First-principles data

formula & system & theory & remark & result \\
\hline
Si(100)(2×1) with two F atoms per dimer (one on each Si) & etch step (*Si)SiF3 + H2O(g) → *SiH + SiF3(OH)(g) (H2O breaking the last Si-Si back bond; once the site has reacted with 2 F2), simulation cell of 1.18 nm² & rev-vdW-DF2//r2SCAN+rVV10 & r2SCAN+rVV10 missed its lab check on barriers; a higher saddle may lie on the way; may include the relief of strain in an etched pit; the saddle covers only a later part of the step; the saddle covers only part of the step & ΔE‡_rev (adsorbed products → TS) 1.83 eV \\
a-InGaZnO$_4$ (cooling rate 270 K/ps) & In atom (with a share of the trapped electrons; neighbours O at 2.10, 2.11, 2.12 and 2.51 Å; nearest metal Ga at 2.76 Å; 1.8 Å from the defect) at an O vacancy (charge 0; the missing O was bonded to 1 In, 1 Ga and 2 Zn; nearest metals Ga at 1.7 Å, In at 1.8 Å, Zn at 2.5 Å, Zn at 2.6 Å and Ga at 3.4 Å) & DFT (r2SCAN) & such values missed their lab check, which had only other elements; a learned potential made the glass & QCC C_Q for In-115 -197 MHz; quadrupolar asymmetry parameter η$_Q$ 0.87 \\
Ir(111) with 5.9 Cl/nm² on the terrace & etch step *IrCl2 + *Cl → IrCl3(g) (the Ir is an adatom, and takes Cl from the terrace), surface area of 1.02 nm² per cell & rev-vdW-DF2//r2SCAN+rVV10 & not checked against measurements; the open-shell product is less sure & ΔE to the separated products 4.02 eV; desorption energy of the gaseous reaction product 4.28 eV; negative of the adsorption energy of the gaseous product in its most stable adsorbed form found 4.35 eV \\
single Cu adatom on a 1-ML pseudomorphic Ni overlayer on Ru(0001) & - & r2SCAN+rVV10 & not checked against measurements; the added element's arrangement is assumed & ΔE$_{hop}$, easy direction 0.082 eV; adatom–substrate atom exchange barrier 0.555 eV \\
H-passivated 4H-SiC(000$\bar{1}$) & reaction SiHCl(g) + H* → SiH2Cl* (insertion in a surface bond) at a surface C atom, A = 0.98 nm² per surface cell & transition-state theory on rev-vdW-DF2//r2SCAN+rVV10 & not checked against measurements & log10 of the rate in s⁻¹ per unoccupied site for gas-phase reactant at 1 Torr crossing the barrier at 1100 °C -0.2; log10 of the rate in s⁻¹ per unoccupied site for gas-phase reactant at 1 Torr crossing the barrier at 1350 °C 0.3; log10 of the rate in s⁻¹ per unoccupied site for gas-phase reactant at 1 Torr crossing the barrier at 1600 °C 0.6; log₁₀ of the first-order rate constant for reaction from the adsorbed state, in s⁻¹, at 1100 °C 8.6 \\
OH-terminated amorphous Al$_2$O$_3$ (7.2 OH nm⁻²) & Mo(CO)6 adsorbed on a full inhibitor layer of ethanol (bound by EtOH + OH* → C2H5O* + H2O; 5.4 per nm²), less one molecule per cell,, surface cell area 1.11 nm², p = 10 Pa & transition-state theory on r2SCAN+rVV10 & not checked against measurements; one patch of a glass that a learned potential made; the slab has a lower form; with estimated vibrations & log10 θ$_{eq}$ of the intact molecule at 250 °C, neglecting reactions -6.9 \\
amorphous multicomponent oxide with In, Ga and Zn cations in a mole ratio of 4:1:1 & O atom (neighbours Ga at 1.94 Å (which has 4 O), Ga at 1.98 Å (3 O), In at 2.23 Å (6 O), In at 2.41 Å (5 O); 1.71 Å from the defect) at an O vacancy (charge 0; the missing O was bonded to 1 In and 2 Ga; nearest metals Ga at 1.4 Å, In at 1.9 Å, Ga at 2.0 Å, In at 3.5 Å and In at 3.6 Å), broadening = 1 eV, energy calibrated to expt. ZnO peak & r2SCAN with a full core hole & such values missed their lab check; a learned potential made the glass & oxygen K-edge XAS onset (0.25 Mb cross-section threshold) 531.98 eV; center of gravity of the O K-edge absorption from 528 to 548 eV 538.10 eV; energy of the 1st of 2 peaks in the oxygen K-edge X-ray absorption spectrum 533.6 eV; photon energy of O K-edge absorption peak 2 of 2 536.9 eV \\
gas-phase ligand exchange Mo(N(CH3)2)4 + SiH2Cl2 → Mo(N(CH3)2)3Cl + SiH2ClN(CH3)2 & - & transition-state theory with Eckart tunneling on PW6B95-D3(BJ)//ωB97X-D3(BJ) & not checked against measurements & log10 k at 100 °C (high-pressure limit, k in cm³ molecule⁻¹ s⁻¹) -18.5; log10 k at 200 °C (high-pressure limit, k in cm³ molecule⁻¹ s⁻¹) -17.8; log10 k at 300 °C (high-pressure limit, k in cm³ molecule⁻¹ s⁻¹) -17.4; log10 k at 400 °C (high-pressure limit, k in cm³ molecule⁻¹ s⁻¹) -17.0 \\